DFT results

With r²SCAN, we obtain for uranium dibismuthide (space group P4/nmm, no. 129) (remark: not the ground state) a net magnetic moment μ of 0.81 μB/atom. With PBEsol, we obtain for a Fe₅Si(101) slab (space group P4/mmm, no. 123) (film thickness 10.6 Å) a net magnetic moment μ of 1.77 μB/atom. With r²SCAN, we obtain for a Co₃PtPd₂(100) slab (space group C2/m, no. 12) (film thickness 16.4 Å) a net magnetic moment μ of 1.18 μB/atom. Calculations on Cs₂Fe₂I₅Br (space group Cm, no. 8) with HSE06 yield a net magnetic moment μ of 0.80 μB/atom. Calculations on a MnFe₇(100) slab (space group I4/mmm, no. 139) (film thickness 7.9 Å) with vdW-DF2 yield a net magnetic moment μ of 2.18 μB/atom. With HISS, we obtain for Co₂Au₁₀InSn₃ (space group Cm, no. 8) a net magnetic moment μ of 0.24 μB/atom. With HISS, we obtain for Mn₂AlSi (space group I4/mmm, no. 139) a net magnetic moment μ of 1.60 μB/atom. With HSE06, we obtain for the (001) surface of Gd2SCl4 (space group C2/c) (6.8 Å film) a net magnetic moment μ of 2.00 μB/atom. With r²SCAN, we obtain for the (110) surface of Mn2FeAs (space group F-43m) (6.0 Å film) a net magnetic moment μ of 2.09 μB/atom. With HSE06, we obtain for a barium manganese tetrafluoride(010) slab (space group Cmc2₁, no. 36) (film thickness 7.5 Å) (remark: not the ground state) a net magnetic moment μ of 0.83 μB/atom. Calculations on Ti3RhCo8 (space group P2/m) with r2SCAN+rVV10 (remark: doubtful) yield a net magnetic moment μ of 0.71 μB/atom. With HSE06, we obtain for a Mn₄CuAl₅(110) slab (space group P4/mmm, no. 123) (film thickness 5.8 Å) a net magnetic moment μ of 1.35 μB/atom. Calculations on a GdHg(110) slab (space group Pm3̄m, no. 221) (film thickness 13.1 Å) with r²SCAN yield a net magnetic moment μ of 3.95 μB/atom. Calculations on a VBiO₃(100) slab (space group Pnma, no. 62) (film thickness 11.2 Å) with r²SCAN yield a net magnetic moment μ of 0.40 μB/atom. Calculations on the (11-20) surface of AgCuF6 (space group R-3) (7.9 Å film) with HISS yield a net magnetic moment μ of 0.00 μB/atom. Calculations on the (100) surface of Co2PtNi3Al6 (space group P2/m) (6.1 Å film) with PBEsol yield a net magnetic moment μ of 0.00 μB/atom. With PBEsol, we obtain for a CrFe₅Ni₆(100) slab (space group C2/m, no. 12) (film thickness 12.1 Å) (remark: doubtful) a net magnetic moment μ of 1.10 μB/atom. Calculations on K₂MnCl₄Br₂ (space group I4/mmm, no. 139) with vdW-DF-C09 yield a net magnetic moment μ of 0.33 μB/atom. Calculations on Ba₂Cu₂Cr₂TeS₅ (space group Pm, no. 6) with HSE06 yield a net magnetic moment μ of 0.50 μB/atom. With r2SCAN+rVV10, we obtain for a V₂WSi₆(001) slab (space group C222, no. 21) (film thickness 12.7 Å) a net magnetic moment μ of 0.18 μB/atom. Calculations on a (100)-cut slab of Pt₄Ni₅ (~8 Å slab cut parallel to the {110} planes of the cubic parent structure) with optPBE-vdW yield a net magnetic moment μ of 0.53 μB/atom. With N12, we obtain for Na₂MoWIn₄F₁₂ (space group I4/mmm, no. 139) (remark: doubtful: a missing or small moment may come from starting with too little spin, or none) a net magnetic moment μ of 0.00 μB/atom. With OFR2, we obtain for MnPd₃Pt₂ (space group C2, no. 5) (remark: not the ground state) a net magnetic moment μ of 0.79 μB/atom. With HSE06, we obtain for La₂Ni₂O₅ (space group C2/c, no. 15) a net magnetic moment μ of 0.22 μB/atom.